{"formula": "Y8(CN2)3N6", "sg": "P-31m", "xc": "HSE06", "net magnetic moment [μB/atom]": 0.00}
{"formula": "BaGeN2", "sg": "I-42d", "case": "(101) surface", "xc": "r²SCAN+rVV10", "surface energy [J/m2]": 1.22}
{"formula": "YNbN2", "sg": "P6_3/mmc", "xc": "r2SCAN", "calculated band gap [eV]": 0.07}
{"formula": "M-type GdTaO4", "xc": "r2SCAN", "bulk modulus [GPa]": 158}
{"formula": "CaRhO3", "sg": "Cmcm", "xc": "r2SCAN", "density [g/cm³]": 5.72, "energy above competing phases [meV/atom]": -24, "cohesive energy [eV/atom]": 5.13, "states at Fermi level [per eV per atom]": 0.29}
{"formula": "Li16V3S11", "sg": "R-3m", "xc": "r²SCAN+rVV10", "formation energy [eV/atom]": -1.43}
{"formula": "LiMgInTeO6", "sg": "R3", "xc": "r2SCAN", "volume [Å³/atom]": 10.9}
{"formula": "RbTh2(AsO4)3", "sg": "C2/c", "xc": "G0W0 from r²SCAN", "calculated excess of the least direct gap over the band gap by G0W0, before the exciton [eV]": 0.00}
{"formula": "LuRhAl", "sg": "Pnma", "xc": "r2SCAN", "net magnetic moment [μB/atom]": 0.00}
{"formula": "CuVS3", "sg": "Pmn2_1", "xc": "r2SCAN", "volume [Å³/atom]": 21.6}
{"formula": "Ni31MnO32", "sg": "Immm", "xc": "r²SCAN+U", "volume [Å³/atom]": 9.2}
{"formula": "LaSb3S6", "sg": "P2_1/m", "xc": "r²SCAN+D4", "density [g/cm³]": 4.49, "energy above competing phases [meV/atom]": 2}
{"formula": "YBiO3", "sg": "R3c", "xc": "r2SCAN", "density [g/cm³]": 7.23, "energy above competing phases [meV/atom]": 65, "cohesive energy [eV/atom]": 5.52}
{"formula": "ScBeAlC2", "sg": "P3m1", "xc": "r2SCAN", "formation energy [eV/atom]": -0.54}
{"formula": "SrScRh3Sn2", "sg": "P4/nmm", "xc": "r²SCAN+rVV10", "shear modulus [GPa]": 49, "Young's modulus [GPa]": 123}
{"formula": "K2HgCd2Te4", "sg": "Ibam", "xc": "r2SCAN", "volume [Å³/atom]": 36.1}